Simulation summary

formula	symmetry	theory	conduction-band-edge spin splitting calculated with HSE06 [meV]	bandgap calculated using HSE06 with SOC [eV]	fraction of the valence-band-edge spin texture along a single axis (HSE06) [%]	VB-edge spin splitting Δv from HSE06 [meV]	HSE06 linear spin-splitting constant α_VBM [eV Å]	HSE06+SOC band gap indirectness (E_dir − Eg) [eV]
Na2PdTeS	Cm	HSE06 with spin-orbit coupling	115	1.02	96	165	1.01	0.90